DFT results

Within GGA-PBEsol, lithium aluminum gallium selenide (Li₄AlGa₃Se₈) in I4̄m2 is found to have an electron effective mass of 0.17 m_e.
platinum disulfide (PtS₂) in R3̄m was studied in HSEsol, where its electron effective mass equals 0.33 m_e.
Within r2SCAN meta-GGA, an atomically thin sheet of tin selenide (SnSe) in P2₁/m (number of layers: 1) (remark: doubtful: the cells may differ in a second way, such as a distortion that only some of them made, so their differences needn't come from the stated change) is found to have an electron effective mass of 0.12 m_e.
In₂AlPAs₂ in I4̄m2 was studied in TPSS, where its electron effective mass equals 0.06 m_e.